Relaxed structures from a DFT study of Hf at the (11-21)[1-100] symmetric tilt grain boundary in hcp Ru

They can include metastable forms and reference structures, such as a clean host or a free molecule. Learned potentials proposed many of the starting structures, and made any amorphous part.

A slab (HfRu159, net moment 2.8 μB), relaxed in r2SCAN with the first 28 atoms held:
160
Lattice="9.3673 0 0 -4.6836 8.9433 0 0 0 37.85" pbc="T T F"
Ru 1.324 0.808 16.659
Ru 6.008 0.808 16.659
Ru -1.018 5.279 16.659
Ru 3.666 5.279 16.659
Ru -0.171 2.824 17.26
Ru 4.512 2.824 17.26
Ru -2.513 7.295 17.26
Ru 2.17 7.295 17.26
Ru 3.639 0.375 17.881
Ru 8.323 0.375 17.881
Ru 1.298 4.847 17.881
Ru 5.981 4.847 17.881
Ru 2.342 2.521 18.608
Ru 7.025 2.521 18.608
Ru 0 6.993 18.608
Ru 4.683 6.993 18.608
Ru 1.017 0.392 19.326
Ru 5.701 0.392 19.326
Ru -1.324 4.863 19.326
Ru 3.359 4.863 19.326
Ru 0.151 2.844 19.934
Ru 4.834 2.844 19.934
Ru -2.191 7.316 19.934
Ru 2.492 7.316 19.934
Ru 3.34 0.829 20.549
Ru 8.024 0.829 20.549
Ru 0.998 5.301 20.549
Ru 5.682 5.301 20.549
Ru 1.373 4.047 6.498
Ru 6.057 4.047 6.498
Ru -0.969 8.519 6.498
Ru 3.715 8.519 6.498
Ru 2.156 1.637 7.053
Ru 6.84 1.637 7.053
Ru -0.186 6.109 7.053
Ru 4.498 6.109 7.053
Ru -0.954 3.683 7.613
Ru 3.73 3.683 7.613
Ru -3.296 8.154 7.612
Ru 1.388 8.154 7.613
Ru -0.179 1.22 8.224
Ru 4.504 1.22 8.223
Ru -2.521 5.691 8.223
Ru 2.163 5.691 8.223
Ru 1.352 3.259 8.922
Ru 6.036 3.259 8.922
Ru -0.989 7.731 8.922
Ru 3.694 7.731 8.922
Ru 2.14 0.817 9.546
Ru 6.824 0.817 9.546
Ru -0.201 5.289 9.546
Ru 4.482 5.289 9.546
Ru -0.976 2.84 10.2
Ru 3.708 2.84 10.2
Ru -3.318 7.312 10.2
Ru 1.366 7.312 10.2
Ru -0.197 0.407 10.841
Ru 4.486 0.407 10.841
Ru -2.539 4.878 10.841
Ru 2.144 4.878 10.841
Ru 1.364 2.434 11.5
Ru 6.047 2.434 11.5
Ru -0.978 6.906 11.5
Ru 3.705 6.905 11.5
Ru -0.194 4.467 12.13
Ru 4.49 4.467 12.13
Ru -2.536 8.939 12.13
Ru 2.148 8.939 12.13
Ru -0.981 2.031 12.766
Ru 3.703 2.031 12.766
Ru -3.322 6.503 12.766
Ru 1.361 6.503 12.766
Ru 2.146 4.063 13.412
Ru 6.83 4.063 13.412
Ru -0.196 8.534 13.412
Ru 4.488 8.534 13.412
Ru 1.364 1.62 14.065
Ru 6.048 1.619 14.065
Ru -0.978 6.091 14.065
Ru 3.706 6.091 14.066
Ru -0.2 3.651 14.716
Ru 4.485 3.651 14.716
Ru -2.541 8.122 14.716
Ru 2.143 8.122 14.716
Ru 3.701 1.198 15.355
Ru 8.385 1.198 15.355
Ru 1.359 5.67 15.355
Ru 6.043 5.67 15.354
Ru 2.178 3.226 15.995
Ru 6.861 3.227 15.995
Ru -0.164 7.698 15.995
Ru 4.519 7.698 15.995
Ru 2.49 3.247 21.213
Ru 7.174 3.247 21.212
Ru 0.149 7.72 21.213
Ru 4.832 7.72 21.212
Ru -1.38 5.694 21.849
Ru 3.303 5.693 21.85
Ru 0.962 1.222 21.853
Ru 5.646 1.222 21.851
Ru 0.178 3.672 22.488
Ru 4.861 3.673 22.488
Ru -2.163 8.146 22.49
Ru 2.519 8.143 22.486
Ru 3.3 1.64 23.141
Ru 7.983 1.64 23.14
Ru 0.957 6.111 23.144
Ru 5.64 6.112 23.142
Ru 2.517 4.079 23.79
Ru 7.201 4.08 23.786
Ru 0.175 8.553 23.789
Ru 4.858 8.553 23.788
Ru 0.957 2.054 24.44
Ru 5.641 2.05 24.435
Ru -1.383 6.521 24.431
Ru 3.299 6.526 24.429
Ru 2.519 0.021 25.077
Ru 7.198 0.021 25.069
Ru 0.175 4.49 25.083
Ru 4.854 4.492 25.073
Ru 3.304 2.455 25.722
Ru 7.985 2.459 25.713
Ru 0.957 6.924 25.723
Ru 5.642 6.929 25.712
Ru -2.163 4.89 26.349
Ru 0.172 0.426 26.357
Ru 4.866 0.431 26.363
Ru 2.515 4.898 26.351
Ru 0.962 2.867 27.032
Ru 5.64 2.879 27.003
Ru -1.388 7.333 26.998
Ru 3.288 7.337 27.005
Ru 2.507 0.83 27.642
Ru 4.854 5.319 27.646
Ru 7.206 0.826 27.654
Ru 0.178 5.305 27.657
Ru -1.367 3.276 28.298
Ru 3.284 3.284 28.318
Ru -3.726 7.752 28.298
Ru 0.948 7.754 28.323
Ru 0.187 1.232 28.92
Ru 4.87 1.263 28.929
Ru -2.182 5.697 28.908
Ru 2.492 5.698 28.935
Ru 5.671 3.698 29.577
Ru -1.378 8.099 29.586
Ru 3.293 8.142 29.586
Ru 0.955 3.676 29.671
Ru 7.222 1.649 30.211
Ru 4.877 6.135 30.221
Ru 0.21 6.142 30.262
Hf 2.652 1.584 30.537
Ru -1.399 4.131 30.791
Ru 3.41 4.122 30.826
Ru -3.807 8.505 30.836
Ru 0.911 8.611 30.816
Ru 2.515 6.54 31.346
Ru 0.033 1.904 31.395
Ru -2.164 6.549 31.354
Ru 5.051 2.188 31.457

A slab (HfRu159, net moment 0.8 μB), relaxed in r2SCAN with the first 28 atoms held:
160
Lattice="9.3673 0 0 -4.6836 8.9433 0 0 0 37.85" pbc="T T F"
Ru 1.324 0.808 16.659
Ru 6.008 0.808 16.659
Ru -1.018 5.279 16.659
Ru 3.666 5.279 16.659
Ru -0.171 2.824 17.26
Ru 4.512 2.824 17.26
Ru -2.513 7.295 17.26
Ru 2.17 7.295 17.26
Ru 3.639 0.375 17.881
Ru 8.323 0.375 17.881
Ru 1.298 4.847 17.881
Ru 5.981 4.847 17.881
Ru 2.342 2.521 18.608
Ru 7.025 2.521 18.608
Ru 0 6.993 18.608
Ru 4.683 6.993 18.608
Ru 1.017 0.392 19.326
Ru 5.701 0.392 19.326
Ru -1.324 4.863 19.326
Ru 3.359 4.863 19.326
Ru 0.151 2.844 19.934
Ru 4.834 2.844 19.934
Ru -2.191 7.316 19.934
Ru 2.492 7.316 19.934
Ru 3.34 0.829 20.549
Ru 8.024 0.829 20.549
Ru 0.998 5.301 20.549
Ru 5.682 5.301 20.549
Ru 1.371 4.048 6.491
Ru 6.055 4.048 6.491
Ru -0.971 8.52 6.491
Ru 3.713 8.52 6.491
Ru 2.156 1.631 7.057
Ru 6.84 1.631 7.057
Ru -0.186 6.103 7.057
Ru 4.498 6.103 7.057
Ru -0.954 3.68 7.615
Ru 3.73 3.68 7.615
Ru -3.296 8.152 7.615
Ru 1.388 8.152 7.615
Ru -0.177 1.22 8.223
Ru 4.507 1.22 8.223
Ru -2.519 5.691 8.223
Ru 2.165 5.691 8.223
Ru 1.351 3.26 8.921
Ru 6.035 3.26 8.921
Ru -0.991 7.732 8.921
Ru 3.693 7.732 8.921
Ru 2.139 0.818 9.547
Ru 6.823 0.818 9.547
Ru -0.202 5.289 9.547
Ru 4.481 5.289 9.547
Ru -0.976 2.84 10.2
Ru 3.708 2.84 10.2
Ru -3.318 7.312 10.2
Ru 1.366 7.312 10.2
Ru -0.197 0.406 10.841
Ru 4.487 0.406 10.841
Ru -2.539 4.878 10.841
Ru 2.145 4.878 10.841
Ru 1.364 2.434 11.499
Ru 6.047 2.434 11.499
Ru -0.978 6.906 11.499
Ru 3.706 6.906 11.499
Ru -0.194 4.467 12.131
Ru 4.49 4.467 12.131
Ru -2.536 8.939 12.131
Ru 2.148 8.939 12.13
Ru -0.981 2.031 12.766
Ru 3.703 2.031 12.766
Ru -3.322 6.503 12.767
Ru 1.361 6.503 12.766
Ru 2.146 4.063 13.412
Ru 6.83 4.063 13.412
Ru -0.196 8.534 13.412
Ru 4.488 8.534 13.412
Ru 1.364 1.619 14.065
Ru 6.048 1.619 14.065
Ru -0.978 6.091 14.065
Ru 3.706 6.091 14.066
Ru -0.199 3.651 14.716
Ru 4.484 3.651 14.716
Ru -2.541 8.122 14.716
Ru 2.143 8.122 14.716
Ru 3.701 1.198 15.354
Ru 8.385 1.198 15.355
Ru 1.359 5.67 15.354
Ru 6.043 5.67 15.354
Ru 2.177 3.227 15.995
Ru 6.861 3.226 15.995
Ru -0.165 7.698 15.995
Ru 4.519 7.698 15.995
Ru 2.489 3.248 21.212
Ru 7.174 3.249 21.212
Ru 0.148 7.72 21.212
Ru 4.83 7.718 21.209
Ru 5.646 1.221 21.849
Ru 3.303 5.694 21.85
Ru 0.96 1.222 21.852
Ru -1.381 5.693 21.851
Ru 0.177 3.672 22.488
Ru 4.861 3.67 22.485
Ru -2.165 8.145 22.488
Ru 2.521 8.145 22.488
Ru 3.299 1.641 23.141
Ru 7.982 1.641 23.144
Ru 0.958 6.111 23.141
Ru 5.64 6.113 23.141
Ru 2.518 4.082 23.791
Ru 7.2 4.08 23.789
Ru 0.175 8.552 23.787
Ru 4.86 8.557 23.796
Ru 0.96 2.053 24.433
Ru 5.639 2.053 24.432
Ru -1.384 6.524 24.434
Ru 3.3 6.523 24.438
Ru 2.516 0.021 25.075
Ru 7.194 0.019 25.073
Ru 0.171 4.491 25.074
Ru 4.855 4.492 25.074
Ru 3.299 2.454 25.721
Ru 7.983 2.454 25.717
Ru 0.958 6.93 25.712
Ru 5.645 6.927 25.714
Ru 4.863 0.422 26.347
Ru 0.178 0.421 26.35
Ru -2.163 4.89 26.355
Ru 2.516 4.897 26.354
Ru 0.954 2.874 27.011
Ru 5.637 2.869 27.006
Ru -1.383 7.328 27.013
Ru 3.298 7.343 27.009
Ru 0.176 5.312 27.649
Ru 4.857 5.3 27.647
Ru 2.519 0.834 27.665
Ru 7.201 0.829 27.654
Ru -1.381 3.269 28.308
Ru 3.295 3.286 28.302
Ru -3.736 7.75 28.296
Ru 0.956 7.743 28.307
Ru 0.154 1.243 28.91
Ru 4.824 1.238 28.919
Ru -2.181 5.727 28.917
Ru 2.51 5.73 28.929
Ru 0.971 3.666 29.634
Ru 5.641 3.695 29.614
Ru -1.349 8.133 29.621
Ru 3.327 8.16 29.646
Ru 2.594 1.677 30.231
Ru 7.176 1.673 30.2
Ru 0.209 6.119 30.246
Ru 4.88 6.118 30.233
Ru -1.388 4.123 30.777
Ru 3.296 4.105 30.797
Ru -3.668 8.498 30.789
Ru 0.963 8.557 30.804
Ru 4.878 2.048 31.363
Ru -2.14 6.511 31.371
Ru 2.53 6.515 31.369
Hf 0.051 1.91 31.515

A slab (HfRu160, net moment 1.1 μB), relaxed in r2SCAN with the first 28 atoms held:
161
Lattice="9.3673 0 0 -4.6836 8.9433 0 0 0 37.85" pbc="T T F"
Ru 1.324 0.808 16.659
Ru 6.008 0.808 16.659
Ru -1.018 5.279 16.659
Ru 3.666 5.279 16.659
Ru -0.171 2.824 17.26
Ru 4.512 2.824 17.26
Ru -2.513 7.295 17.26
Ru 2.17 7.295 17.26
Ru 3.639 0.375 17.881
Ru 8.323 0.375 17.881
Ru 1.298 4.847 17.881
Ru 5.981 4.847 17.881
Ru 2.342 2.521 18.608
Ru 7.025 2.521 18.608
Ru 0 6.993 18.608
Ru 4.683 6.993 18.608
Ru 1.017 0.392 19.326
Ru 5.701 0.392 19.326
Ru -1.324 4.863 19.326
Ru 3.359 4.863 19.326
Ru 0.151 2.844 19.934
Ru 4.834 2.844 19.934
Ru -2.191 7.316 19.934
Ru 2.492 7.316 19.934
Ru 3.34 0.829 20.549
Ru 8.024 0.829 20.549
Ru 0.998 5.301 20.549
Ru 5.682 5.301 20.549
Ru 1.372 4.048 6.491
Ru 6.055 4.048 6.492
Ru -0.971 8.52 6.491
Ru 3.713 8.52 6.491
Ru 2.156 1.632 7.057
Ru 6.84 1.632 7.057
Ru -0.186 6.103 7.057
Ru 4.498 6.103 7.057
Ru -0.954 3.68 7.615
Ru 3.73 3.68 7.615
Ru -3.296 8.151 7.615
Ru 1.388 8.152 7.615
Ru -0.177 1.22 8.223
Ru 4.507 1.22 8.222
Ru -2.519 5.691 8.223
Ru 2.165 5.691 8.223
Ru 1.351 3.26 8.921
Ru 6.035 3.26 8.921
Ru -0.991 7.732 8.921
Ru 3.693 7.732 8.921
Ru 2.139 0.818 9.547
Ru 6.823 0.818 9.547
Ru -0.202 5.289 9.547
Ru 4.481 5.289 9.547
Ru -0.976 2.84 10.2
Ru 3.707 2.84 10.2
Ru -3.318 7.311 10.2
Ru 1.366 7.312 10.2
Ru -0.197 0.406 10.841
Ru 4.487 0.406 10.841
Ru -2.538 4.878 10.841
Ru 2.145 4.878 10.841
Ru 1.364 2.434 11.499
Ru 6.047 2.434 11.499
Ru -0.978 6.906 11.499
Ru 3.706 6.906 11.499
Ru -0.194 4.467 12.131
Ru 4.49 4.467 12.13
Ru -2.536 8.939 12.13
Ru 2.148 8.939 12.131
Ru -0.981 2.031 12.766
Ru 3.703 2.031 12.766
Ru -3.322 6.503 12.766
Ru 1.361 6.503 12.767
Ru 2.146 4.063 13.412
Ru 6.83 4.063 13.412
Ru -0.196 8.534 13.412
Ru 4.488 8.534 13.412
Ru 1.364 1.619 14.065
Ru 6.048 1.619 14.066
Ru -0.978 6.091 14.066
Ru 3.706 6.091 14.066
Ru -0.199 3.651 14.716
Ru 4.485 3.651 14.716
Ru -2.541 8.122 14.716
Ru 2.143 8.122 14.716
Ru 3.701 1.198 15.355
Ru 8.385 1.198 15.354
Ru 1.359 5.67 15.354
Ru 6.043 5.67 15.354
Ru 2.177 3.226 15.995
Ru 6.861 3.227 15.995
Ru -0.165 7.699 15.995
Ru 4.519 7.698 15.996
Ru 2.49 3.249 21.212
Ru 7.174 3.247 21.212
Ru 0.146 7.718 21.21
Ru 4.832 7.72 21.212
Ru 0.963 1.221 21.85
Ru 5.644 1.222 21.853
Ru -1.381 5.694 21.85
Ru 3.303 5.693 21.851
Ru 0.177 3.672 22.487
Ru 4.861 3.671 22.489
Ru -2.163 8.146 22.488
Ru 2.519 8.146 22.489
Ru 3.299 1.643 23.145
Ru 7.983 1.641 23.144
Ru 0.957 6.113 23.142
Ru 5.642 6.11 23.139
Ru 2.518 4.079 23.79
Ru 7.201 4.08 23.789
Ru 0.175 8.557 23.795
Ru 4.858 8.551 23.789
Ru 0.956 2.052 24.433
Ru 5.644 2.053 24.434
Ru -1.383 6.52 24.433
Ru 3.299 6.524 24.431
Ru 2.512 0.022 25.07
Ru 7.201 0.021 25.075
Ru 0.172 4.489 25.075
Ru 4.856 4.492 25.075
Ru 3.3 2.456 25.72
Ru 7.983 2.455 25.723
Ru 0.957 6.928 25.716
Ru 5.643 6.931 25.71
Ru 0.179 0.422 26.352
Ru 4.865 0.427 26.359
Ru -2.168 4.893 26.353
Ru 2.52 4.892 26.353
Ru 0.954 2.869 27.012
Ru 5.641 2.875 27.018
Ru -1.386 7.336 26.987
Ru 3.296 7.336 27.012
Ru 4.85 5.318 27.645
Ru 2.519 0.837 27.653
Ru 7.205 0.827 27.666
Ru 0.173 5.301 27.657
Ru -1.381 3.274 28.311
Ru 3.304 3.272 28.315
Ru -3.727 7.738 28.298
Ru 0.952 7.751 28.297
Ru 0.172 1.225 28.943
Ru 4.845 1.244 28.931
Ru -2.177 5.72 28.905
Ru 2.494 5.733 28.901
Ru 0.969 3.665 29.62
Ru 5.662 3.691 29.609
Ru 3.322 8.13 29.606
Ru -1.38 8.151 29.591
Ru 2.52 1.638 30.243
Ru 7.287 1.645 30.235
Ru 0.194 6.106 30.239
Ru 4.88 6.127 30.258
Ru -1.389 4.122 30.803
Ru 3.259 4.159 30.793
Ru -3.709 8.551 30.823
Ru 0.878 8.558 30.853
Ru 0.171 2.021 31.392
Ru -2.164 6.499 31.378
Ru 2.505 6.549 31.354
Hf 4.865 2.163 31.587
Ru -1.299 8.854 32.029

A slab (HfRu159, net moment 0.3 μB), relaxed in r2SCAN with the first 28 atoms held:
160
Lattice="9.3673 0 0 -4.6836 8.9433 0 0 0 37.85" pbc="T T F"
Ru 1.324 0.808 16.659
Ru 6.008 0.808 16.659
Ru -1.018 5.279 16.659
Ru 3.666 5.279 16.659
Ru -0.171 2.824 17.26
Ru 4.512 2.824 17.26
Ru -2.513 7.295 17.26
Ru 2.17 7.295 17.26
Ru 3.639 0.375 17.881
Ru 8.323 0.375 17.881
Ru 1.298 4.847 17.881
Ru 5.981 4.847 17.881
Ru 2.342 2.521 18.608
Ru 7.025 2.521 18.608
Ru 0 6.993 18.608
Ru 4.683 6.993 18.608
Ru 1.017 0.392 19.326
Ru 5.701 0.392 19.326
Ru -1.324 4.863 19.326
Ru 3.359 4.863 19.326
Ru 0.151 2.844 19.934
Ru 4.834 2.844 19.934
Ru -2.191 7.316 19.934
Ru 2.492 7.316 19.934
Ru 3.34 0.829 20.549
Ru 8.024 0.829 20.549
Ru 0.998 5.301 20.549
Ru 5.682 5.301 20.549
Ru 6.057 4.216 6.423
Ru 1.378 4.041 6.479
Ru 3.607 8.374 6.471
Ru -0.962 8.515 6.488
Hf 6.807 1.716 6.81
Ru 2.16 1.622 7.035
Ru -0.193 6.119 7.055
Ru 4.48 6.097 7.069
Ru -0.917 3.718 7.634
Ru 3.755 3.69 7.608
Ru -3.291 8.142 7.614
Ru 1.415 8.118 7.567
Ru -0.185 1.188 8.229
Ru 4.46 1.2 8.239
Ru 2.166 5.669 8.232
Ru -2.504 5.677 8.265
Ru 1.344 3.245 8.916
Ru 6.045 3.261 8.894
Ru -0.996 7.717 8.932
Ru 3.704 7.731 8.945
Ru 2.134 0.802 9.535
Ru 6.841 0.806 9.546
Ru -0.191 5.301 9.565
Ru 4.484 5.287 9.556
Ru -0.973 2.832 10.178
Ru 3.708 2.843 10.193
Ru -3.321 7.306 10.204
Ru 1.363 7.314 10.211
Ru -0.194 0.416 10.835
Ru 4.482 0.408 10.831
Ru -2.533 4.876 10.847
Ru 2.145 4.873 10.841
Ru 1.367 2.436 11.497
Ru 6.045 2.435 11.485
Ru -0.978 6.904 11.501
Ru 3.706 6.908 11.502
Ru -0.193 4.463 12.129
Ru 4.491 4.466 12.13
Ru -2.538 8.94 12.136
Ru 2.143 8.942 12.127
Ru -0.979 2.031 12.765
Ru 3.705 2.03 12.761
Ru -3.323 6.504 12.773
Ru 1.361 6.501 12.768
Ru 2.147 4.062 13.413
Ru 6.83 4.06 13.413
Ru -0.196 8.535 13.415
Ru 4.49 8.536 13.415
Ru 1.364 1.62 14.067
Ru 6.046 1.62 14.065
Ru -0.977 6.088 14.066
Ru 3.705 6.09 14.065
Ru -0.199 3.65 14.715
Ru 4.486 3.651 14.715
Ru -2.541 8.12 14.717
Ru 2.142 8.124 14.709
Ru 3.701 1.198 15.353
Ru 8.384 1.2 15.351
Ru 1.36 5.671 15.354
Ru 6.042 5.669 15.355
Ru 2.178 3.225 15.996
Ru 6.861 3.225 15.994
Ru -0.165 7.698 15.993
Ru 4.519 7.699 15.994
Ru 2.49 3.248 21.213
Ru 7.173 3.247 21.212
Ru 0.148 7.72 21.213
Ru 4.832 7.719 21.213
Ru 0.962 1.221 21.85
Ru -1.38 5.693 21.85
Ru 5.645 1.222 21.85
Ru 3.304 5.693 21.85
Ru 0.177 3.672 22.487
Ru 4.861 3.672 22.487
Ru -2.165 8.143 22.487
Ru 2.519 8.143 22.487
Ru 3.298 1.64 23.141
Ru 7.982 1.64 23.141
Ru 0.957 6.111 23.141
Ru 5.64 6.111 23.141
Ru 2.517 4.081 23.789
Ru 7.201 4.081 23.789
Ru 0.176 8.553 23.789
Ru 4.859 8.552 23.789
Ru 0.957 2.053 24.435
Ru 5.641 2.053 24.435
Ru -1.384 6.524 24.435
Ru 3.299 6.524 24.435
Ru 2.515 0.02 25.076
Ru 7.198 0.02 25.076
Ru 0.173 4.492 25.076
Ru 4.857 4.492 25.076
Ru 3.3 2.456 25.716
Ru 7.984 2.456 25.716
Ru 0.958 6.927 25.716
Ru 5.642 6.927 25.716
Ru 0.177 0.423 26.352
Ru 4.86 0.423 26.352
Ru -2.165 4.895 26.352
Ru 2.518 4.895 26.352
Ru 0.956 2.869 27.009
Ru 5.639 2.869 27.009
Ru -1.386 7.34 27.009
Ru 3.298 7.34 27.009
Ru 2.519 0.831 27.65
Ru 7.203 0.831 27.65
Ru 0.178 5.302 27.65
Ru 4.861 5.302 27.65
Ru -1.39 3.28 28.303
Ru 3.294 3.28 28.303
Ru -3.732 7.751 28.303
Ru 0.952 7.751 28.303
Ru 0.162 1.25 28.927
Ru 4.846 1.25 28.927
Ru -2.179 5.722 28.927
Ru 2.504 5.722 28.927
Ru 0.976 3.681 29.626
Ru 5.659 3.681 29.626
Ru -1.366 8.153 29.626
Ru 3.317 8.153 29.626
Ru 2.542 1.669 30.234
Ru 7.225 1.669 30.234
Ru 0.2 6.141 30.234
Ru 4.883 6.141 30.234
Ru -1.375 4.093 30.792
Ru 3.309 4.093 30.792
Ru -3.716 8.565 30.792
Ru 0.967 8.565 30.792
Ru 0.183 2.038 31.358
Ru 4.867 2.038 31.358
Ru -2.158 6.51 31.358
Ru 2.525 6.51 31.358
